Simulation summary

AlN(0001), with NH2 on three in four of the top Al atoms and NH3 on the rest, reaction N-H* + SiMe3(NMe2) → N-SiMe3* + HNMe2 (SiMe3(NMe2) = (dimethylamino)trimethylsilane), 1.00 nm² cell | HSE06-D3(BJ)//r2SCAN+rVV10 (remark: r2SCAN+rVV10 missed its lab check on barriers; a lower path may exist; the polar slab has an unscreened field) | reaction barrier from the adsorbed state 2.74 eV | transition-state energy relative to the separated reactants 2.10 eV
hydroxylated (101) surface of α-cristobalite SiO2 with 4.9 single silanol groups nm⁻², etch step (*CH2)(*O)2SiF + H(g) → (*O)2SiF• + *CH3 (H• breaking the Si-C back bond, from the C side; CH2 in place of one of the site's O neighbours), 1.63 nm² surface cell | ωB97M-V//r2SCAN+rVV10 (remark: not checked against measurements; the product probably lies well above its usual form) | product energy with respect to the separated reactants 0.25 eV
SiHF* → SiH* + F* on Ru(0001) | harmonic transition-state theory on RPBE//rev-vdW-DF2 (remark: a bond is so stretched that an adsorbate may be little more than its pieces; the barrier may be far too high, as the path may not begin at the reactant's lowest pose) | log10 of the rate constant of the forward reaction in s⁻¹ at 200 °C -4.1 | log10 of the rate constant of the forward reaction in s⁻¹ at 300 °C -1.1 | log10 of the rate constant of the forward reaction in s⁻¹ at 400 °C 1.0
chlorinated monoclinic HfO2(-111), with 9.2 Cl per nm², reaction Hf* + 4 Cl* + 2 PMe3(g) → Hf vacancy + HfCl4(PMe3)2(g) at a top Hf atom (originally bonded to 4 O and 3 Cl), 1.31 nm² cell | HSE06-D3(BJ)//r2SCAN+rVV10 (remark: not checked against measurements; includes the strain of a crowded layer; may include a rearrangement of the surface) | ΔE_rxn per atom removed (overall reaction) -0.30 eV
O-deficient monoclinic HfO2 (P21/c) with 3.12% of O sites vacant and uncompensated, Hf32O62 supercell, cell shape and volume relaxed to zero stress | r2SCAN+rVV10 | mean Born dynamical charge of Hf 5.06 e | mean Born dynamical charge of O -2.61 e
freestanding Hf0.5Zr0.5O2 membrane with (110) faces and 8 cation layers, derived from the monoclinic P21/c polymorph, alternate-plane Hf/Zr ordering, 1×2 lateral supercell, bare surfaces | r2SCAN+rVV10 (remark: not checked against measurements; the k-mesh can miss a band edge) | ionization potential (IP) at the face with the higher vacuum level 5.97 eV | ionization potential (IP) at the face with the lower vacuum level 5.93 eV | EA (higher-vacuum-level surface) 1.84 eV | lower-vacuum-level-side electron affinity 1.80 eV | computed energy gap (counting any surface states) 4.13 eV
non-crystalline Ga-Zn oxide of metal composition Ga:Zn = 5:1, Ga atom (bonded to 4 O; 2.81 Å from the defect) at an O vacancy holding two H (charge 0; as two H on metals; the missing O was bonded to 3 Ga; nearest metals Ga at 1.6 Å, Ga at 2.0 Å, Ga at 2.1 Å, Ga at 3.5 Å and Ga at 3.5 Å) | DFT-r2SCAN (remark: not checked against measurements; a learned potential made the glass; with the core hole its sign may differ) | initial-state chemical shift of the Ga 1s binding energy from its mean in the defect-free film -0.92 eV | initial-state Ga 1s core-level binding energy shift relative to the same atom in the defect-free structure 0.03 eV
ZrCl4 adsorbed on Ir(111), with a quarter layer of O in fcc hollows (2×2), coverage 0.98 per nm², intact | r2SCAN+rVV10 (remark: not checked against measurements) | E_slab+ads − E_slab − E_ads,free -2.55 eV
gaseous Ge(SH), name: (sulfanyl)germanium | B2GP-PLYP-D3(BJ)//ωB97X-D3(BJ) (remark: not checked against measurements) | IP_vert 7.35 eV | first adiabatic ionization energy 7.30 eV | vertical electron affinity 0.74 eV | EA (adiabatic) 0.92 eV | vertical detachment energy (VDE) of the anion 1.04 eV
180° DW on (010) in o-Hf0.5Zr0.5O2 (Pca21), with the tetragonal pattern kept and the polar layers shifted by half a cell, cations ordered in planes that alternate along b | LDA on r2SCAN+rVV10 geometries (remark: not checked against measurements; the cell's two walls differ) | areal energy density of the domain wall 348.7 mJ/m² | domain-wall migration barrier for a one-step shift of the whole wall, with O staying in its cation tetrahedron 96.6 mJ/m²
amorphous Si3N4 with 4.3 NH2 and 4.3 NH per 100 Å² of surface, H2 adsorbed on a full inhibitor layer of methanesulfonic acid (bound by MeSO3H + NH2* → CH3SO3* + NH3; 3.4 per nm²), 1.16 nm² supercell | r2SCAN+rVV10 (remark: this method missed its lab check on layers' densities and losses; one patch of a glass that a learned potential made; the slab has a lower form) | energy change on adsorption of the intact molecule (negative if bound) -0.05 eV
polar o-ZrO2 co-doped on the cation sublattice with In (3.12%) and Ta (3.12%), σ = 0, Zr30InTaO64 SQS (one configuration), homogeneous P reversal through P4_2/nmc | r2SCAN+rVV10 (remark: this method missed its lab check; real films switch at far lower fields) | forward intrinsic coercive field (maximum-slope estimate from the switching path) 10.5 MV/cm | intrinsic coercive field from max. dE/dP along the path, backward switching 11.0 MV/cm